{"formula": "SnCaNaK", "sg": "F4̄3m, no. 216", "xc": "TASK", "hole effective mass m_h* harmonically averaged over directions [m0]": 0.518}
{"formula": "SnGeS4", "sg": "Pc", "xc": "PBEsol", "hole effective mass m_h* harmonically averaged over directions [m0]": 0.699, "Hill shear modulus [GPa]": 11.55, "Young's modulus E in the Hill approximation [GPa]": 28.18, "maximum zone-centre phonon frequency ω_max of the modelled cell [cm⁻¹]": 402.0, "mixing enthalpy with respect to Pna21 SnS₂ and Pna21 GeS₂ [meV/atom]": -5.051, "Poisson's ratio (Hill)": 0.220}
{"formula": "Ga₂CaSiP₄", "sg": "I4̄2m, no. 121", "xc": "PBEsol", "hole effective mass m_h* harmonically averaged over directions [m0]": 0.442, "Hill shear modulus [GPa]": 18.70, "Young's modulus E in the Hill approximation [GPa]": 51.35, "single-crystal elastic constant C11 [GPa]": 110.8, "single-crystal elastic constant C12 [GPa]": 60.22, "single-crystal elastic constant C13 [GPa]": 60.80}
{"formula": "SnSr₂O₂Se₂", "sg": "C2/m, no. 12", "xc": "PBEsol", "hole effective mass m_h* harmonically averaged over directions [m0]": 0.831, "Hill shear modulus [GPa]": 27.36, "Young's modulus E in the Hill approximation [GPa]": 70.57, "maximum zone-centre phonon frequency ω_max of the modelled cell [cm⁻¹]": 559.9, "Poisson's ratio (Hill)": 0.289, "v_L (polycrystal) [km s⁻¹]": 4.117}
{"formula": "Cd₄Ba₂P₂SbAs", "sg": "I4mm, no. 107", "xc": "r2SCAN", "hole effective mass m_h* harmonically averaged over directions [m0]": 0.342}
{"formula": "Ga₂B₄As₃Sb₃", "sg": "P3m1, no. 156", "xc": "TASK", "hole effective mass m_h* harmonically averaged over directions [m0]": 0.175}
{"formula": "Cu₃K₃Sb₂", "sg": "R3̄m, no. 166", "xc": "LDA", "remark": "doubtful", "hole effective mass m_h* harmonically averaged over directions [m0]": 0.573}
{"formula": "LiScSTe", "sg": "R3̄m, no. 166", "xc": "LDA", "hole effective mass m_h* harmonically averaged over directions [m0]": 1.089}
{"formula": "TiMg₆O₈", "sg": "Fm3̄m, no. 225", "xc": "LDA+U", "hole effective mass m_h* harmonically averaged over directions [m0]": 1.981}
{"formula": "BiOsBa₂O₆", "sg": "R3̄, no. 148", "xc": "vdW-DF2", "remark": "not the ground state", "hole effective mass m_h* harmonically averaged over directions [m0]": 2.398, "largest local magnetic moment (spin contribution) [Bohr magnetons]": 1.880}
{"formula": "NbAlO₄", "sg": "I4̄m2, no. 119", "xc": "SCAN+rVV10", "hole effective mass m_h* harmonically averaged over directions [m0]": 2.789}
{"formula": "SnLa₂CaO₆", "sg": "R3, no. 146", "xc": "r2SCAN+rVV10", "hole effective mass m_h* harmonically averaged over directions [m0]": 1.437}
{"formula": "Pb₂MgSSe₂", "sg": "P3m1, no. 156", "xc": "TASK", "hole effective mass m_h* harmonically averaged over directions [m0]": 0.252}
{"formula": "Rb₄HFBr₂", "sg": "P2/m, no. 10", "xc": "r2SCAN", "remark": "doubtful", "hole effective mass m_h* harmonically averaged over directions [m0]": 3.182}
{"formula": "InZn₂AgS₄", "sg": "I4̄2m, no. 121", "xc": "r2SCAN", "hole effective mass m_h* harmonically averaged over directions [m0]": 0.411}
{"formula": "Al₅NPAs₃", "sg": "Cm, no. 8", "xc": "r2SCAN+D3(BJ)-ATM", "hole effective mass m_h* harmonically averaged over directions [m0]": 0.429}
{"formula": "SrIn₂F₄", "sg": "I4/mmm, no. 139", "xc": "vdW-DF-cx", "hole effective mass m_h* harmonically averaged over directions [m0]": 1.188, "Hill shear modulus [GPa]": 18.34, "Young's modulus E in the Hill approximation [GPa]": 45.43, "single-crystal elastic constant C11 [GPa]": 58.64, "single-crystal elastic constant C12 [GPa]": 30.45}
{"formula": "Cu3NbSeTe3", "sg": "R3m", "xc": "HLE17", "hole effective mass m_h* harmonically averaged over directions [m0]": 0.512}
{"formula": "SnIn₂SrO₆", "sg": "R3̄, no. 148", "xc": "HLE17", "remark": "doubtful", "hole effective mass m_h* harmonically averaged over directions [m0]": 2.778}
{"formula": "LuLaO₃", "sg": "P6̄m2, no. 187", "xc": "LDA (VWN)", "hole effective mass m_h* harmonically averaged over directions [m0]": 1.767}
{"formula": "LiNa₂PO₄", "sg": "I4̄2m, no. 121", "xc": "r2SCAN", "hole effective mass m_h* harmonically averaged over directions [m0]": 3.550}
{"formula": "As₄SOSe₄", "sg": "Cm, no. 8", "xc": "HSE06+D3(BJ)", "remark": "doubtful", "hole effective mass m_h* harmonically averaged over directions [m0]": 0.384}
{"formula": "Li₆PN", "sg": "P3̄m1, no. 164", "case": "2/2 superlattice", "xc": "LDA", "hole effective mass m_h* harmonically averaged over directions [m0]": 0.603}
{"formula": "InAgAt₄", "sg": "I4̄, no. 82", "xc": "r2SCAN+D4", "hole effective mass m_h* harmonically averaged over directions [m0]": 0.592}
{"formula": "ZnIn2S2Se2", "sg": "C2", "xc": "r2SCAN", "hole effective mass m_h* harmonically averaged over directions [m0]": 0.368}
{"formula": "Al₅P₃AsSb", "sg": "R3m, no. 160", "xc": "r2SCAN", "hole effective mass m_h* harmonically averaged over directions [m0]": 0.294}
{"formula": "BaSrGe", "sg": "F-43m", "xc": "TASK", "remark": "doubtful", "hole effective mass m_h* harmonically averaged over directions [m0]": 0.789}
{"formula": "Al₅AsSb₄", "sg": "R3m, no. 160", "xc": "TASK", "hole effective mass m_h* harmonically averaged over directions [m0]": 0.253}
{"formula": "Ag2AlBTe3Se", "sg": "P1", "xc": "LDA", "hole effective mass m_h* harmonically averaged over directions [m0]": 0.211}
{"formula": "ZnAt₂", "sg": "I4̄2d, no. 122", "xc": "mTASK", "hole effective mass m_h* harmonically averaged over directions [m0]": 0.675}
{"formula": "WAlLaO₆", "sg": "P312, no. 149", "xc": "PBEsol", "remark": "doubtful", "hole effective mass m_h* harmonically averaged over directions [m0]": 1.662}
{"formula": "AlInSc₂N₄", "sg": "Pm, no. 6", "xc": "r2SCAN", "remark": "doubtful", "hole effective mass m_h* harmonically averaged over directions [m0]": 1.071}